Calculated properties

We ran hybrid DFT (HSE06) on hafnium at the germanium position (Hf_Ge) in alpha-quartz germanium oxide in P3121, no. 152 (charge +1, spin 1/2, about C1 symmetry, nucleus: Ge with 4 O at 1.73 to 1.76 Å, 3.59 Å from the atom with the most spin) and found that its quadrupole coupling eQVzz/h of ⁷³Ge is -18.2 MHz, its field-gradient asymmetry η is 0.22, its net spin on the atom (in its Voronoi cell) is -0.001 electrons and its net p spin on the atom (in its PAW sphere) is -0.001 electrons.